DFT results

crystal, case, functional, energy of the next electron configuration found above the lowest at 1.3 Å separation [eV], energy of the next electron configuration found above the lowest at 1.4 Å separation [eV], energy of the next electron configuration found above the lowest at 1.5 Å separation [eV], energy of the next electron configuration found above the lowest at 1.6 Å separation [eV], energy of the next electron configuration found above the lowest at 1.8 Å separation [eV], energy of the next electron configuration found above the lowest at 2 Å separation [eV]
an isolated pair of neutral Fe and Ga atoms, lowest electronic state found, scalar-relativistic r2SCAN, 0.86, 0.91, 0.52, 0.30, 0.02, 0.48